r²SCAN+rVV10 run on HoTl (111)/Mg4Ta2O9 (0001) stack (remark: this method failed a lab check: work of separation) finished: work of separation (WoS) = 2.32 J m⁻²
DFT (r2SCAN) run on InGaAs2 (110) covered by Al finished: interface energy E_int = 0.42 J m⁻²
HSE06 + SOC run on Hg0.1875Mg0.8125Se/GaP0.1875Sb0.8125 on InP(110) (remark: this method failed a lab check: barrier for electrons) finished: conduction band discontinuity ΔE_c (positive if higher in GaP0.1875Sb0.8125) = 0.255 eV
DFT (r2SCAN) run on GaAs (001) covered by YRh finished: interface energy E_int = -0.40 J m⁻²
DFT (r2SCAN) run on α-FeSi2 on Si(001), with segregated F finished: interface energy E_int = 0.14 J m⁻²
HSE06 + SOC run on AlxGa1−xP (x = 0.1875)/InxGa1−xP (x = 0.25) heterojunction (substrate: GaP(001)) finished: conduction band discontinuity ΔE_c (positive if higher in In0.25Ga0.75P) = 0.029 eV, valence band discontinuity ΔE_v (positive if higher in Al0.1875Ga0.8125P) = -0.240 eV, theoretical band gap E_g of Al0.1875Ga0.8125P = 2.233 eV, theoretical band gap E_g of In0.25Ga0.75P = 2.022 eV
r²SCAN+rVV10 run on Cu (001) bonded to Mo2B (101) (CuAl2 structure) finished: interfacial cleavage energy = 3.76 J m⁻², work of adhesion (limited to the metal's work of cohesion) = 3.76 J m⁻², contact angle θ = 30 deg, interfacial distance = 1.51 Å
r²SCAN+rVV10 with HSE06 band edges run on Ca2ZnN2 (001)/orthorhombic SrZrO3 (101) stack finished: valence band discontinuity ΔE_v (positive if higher in Ca2ZnN2) = 1.60 eV, conduction band discontinuity ΔE_c (positive if higher in Ca2ZnN2) = -2.10 eV
dielectric-dependent PBE0 run on amorphous Si0.8Sm0.2O1.9 on 4H-SiC (remark: a learned potential made the glass; 4f levels left out) finished: theoretical insulator band gap = 8.193 eV
r²SCAN+rVV10 run on I4/mmm Ba2ZrS4(001) on C2/c GdNbO4(110) finished: work of separation (WoS) = 1.06 J m⁻², shortest distance across the interface = 2.62 Å, interfacial dipole energy = 0.03 eV
r²SCAN with hybrid band edges run on GaN covered by amorphous Al0.5La0.5O0.91N0.39 (remark: a learned potential made the glass) finished: valence band discontinuity ΔE_v (positive if higher in GaN) = -0.426 eV
r²SCAN with hybrid band edges run on SiGe covered by amorphous SixHf1−xO2 (x = 0.9) (remark: a learned potential made the glass; this method failed its lab check) finished: conduction band discontinuity ΔE_c (positive if higher in Si0.9Hf0.1O2) = 3.207 eV, valence band discontinuity ΔE_v (positive if higher in SiGe) = 5.045 eV